{"compound": "tetragonal TiAl3 (001) grown on tetragonal Cu2HgGeS4 (001)", "method": "r2SCAN+rVV10", "remark": "this method failed a lab check: work of separation", "work of separation [J/m²]": 2.21}